First-principles data

Calculations on cubic BAs (space group F-43m) with DFT (r2SCAN) yield a density of 5.20 g/cm³, an energy above competing phases of 19 meV/atom and a cohesive energy of 4.63 eV/atom. Measurements on it find a density of 5.22 g/cm³ (zincblende, 300 K).
With DFT-PBEsol, we obtain for Co3Pd4 (space group R-3m) a density of 11.01 g/cm³, an energy above competing phases of 78 meV/atom and a states at Fermi level of 1.34 per eV per atom.
With r2SCAN+rVV10, we obtain for Mg7Sn4 intermetallic (space group Immm, no. 71) a density of 3.96 g/cm³, an energy above competing phases of 148 meV/atom, a cohesive energy of 2.52 eV/atom and a states at Fermi level of 0.22 per eV per atom.
Calculations on Zn3TeS2 (space group Cc, no. 9) with DFT (r2SCAN) yield a density of 4.82 g/cm³, an energy above competing phases of 42 meV/atom and a cohesive energy of 2.90 eV/atom.
Calculations on scheelite-type ZrGeO4 with r2SCAN+rVV10 yield a density of 6.06 g/cm³, an energy above competing phases of -15 meV/atom and a cohesive energy of 6.45 eV/atom.
With DFT (r2SCAN), we obtain for TiMoB (space group Cmcm) a density of 7.04 g/cm³, an energy above competing phases of 3 meV/atom, a cohesive energy of 6.12 eV/atom and a states at Fermi level of 0.47 per eV per atom.
Calculations on h-Fe7C3 with DFT (r2SCAN) yield a density of 7.77 g/cm³, an energy above competing phases of 200 meV/atom, a cohesive energy of 5.35 eV/atom and a states at Fermi level of 0.46 per eV per atom. Experimentally, it has a density of 7.61 g/cm³ (hexagonal, 300 K).
With r2SCAN+rVV10, we obtain for Cu2CdSiTe2S2 (space group C2, no. 5) a density of 5.32 g/cm³, an energy above competing phases of 52 meV/atom and a cohesive energy of 3.58 eV/atom.
With DFT (r2SCAN), we obtain for LuMg2Ir (space group Cmcm) a density of 8.36 g/cm³, an energy above competing phases of 48 meV/atom, a cohesive energy of 4.23 eV/atom and a states at Fermi level of 0.51 per eV per atom.
Calculations on TiHg intermetallic (space group P4/mmm, no. 123) with DFT (r2SCAN) yield a density of 11.09 g/cm³, an energy above competing phases of -29 meV/atom, a cohesive energy of 2.70 eV/atom and a states at Fermi level of 0.67 per eV per atom.
With r2SCAN+U, we obtain for ScPO4 (space group Cmcm, no. 63) a density of 3.29 g/cm³ and an energy above competing phases of 61 meV/atom. When ScPO4 (tetragonal, I41/amd) is measured, the density is 3.7 g/cm³.
With r2SCAN+U, we obtain for Pb3Mn5V2O16 (lead manganese vanadium oxide) (space group P-3m1, no. 164) a density of 6.43 g/cm³ and an energy above competing phases of -7 meV/atom.
With r2SCAN+rVV10, we obtain for Mg2CdSeS2 (space group P3m1, no. 156) a density of 4.38 g/cm³ and a cohesive energy of 3.60 eV/atom.
Calculations on In2HfO5 (space group Pnma) with DFT (r2SCAN) yield a density of 7.91 g/cm³, an energy above competing phases of 109 meV/atom and a cohesive energy of 5.64 eV/atom.
With r2SCAN+rVV10, we obtain for Sn3W(PO4)6 (space group R3, no. 146) a density of 4.00 g/cm³, an energy above competing phases of 7 meV/atom and a cohesive energy of 5.47 eV/atom.
Calculations on mullite-type Bi2Al4O9 with DFT (r2SCAN) yield a density of 6.21 g/cm³, an energy above competing phases of -27 meV/atom and a cohesive energy of 5.63 eV/atom. As measured, Bi2Al4O9 (Pbam) has a density of 6220 kg/m³.